monoclinic AuSr₂P [#11], Rb atom occupying a Sr lattice site | the study of a defect (r2SCAN+rVV10, against HSE06's band edges) | formation energy of the defect with the Fermi level at mid-gap, under growth conditions that favour it: 1.08 eV
δ′-SrSiO₃, Cr atom occupying a Si lattice site | the study of a defect (r2SCAN, against HSE06's band edges) | formation energy of the defect with the Fermi level at mid-gap, under growth conditions that favour it: 0.72 eV
MgHg2CdSe4 [I-42m], interstitial Li | the study of a defect (r2SCAN+rVV10, against HSE06's band edges) | formation energy of the defect with the Fermi level at mid-gap, under growth conditions that favour it: -0.10 eV | formation energy of the interstitial with the Fermi level at midgap, referenced to the pure element: -1.98 eV
orthorhombic SnBa₃O₄ [#31], Ag atom occupying a Sn lattice site | the study of a defect (r2SCAN, against HSE06's band edges, with one trapped carrier's self-interaction removed) | formation energy of the defect with the Fermi level at mid-gap, under growth conditions that favour it: 2.20 eV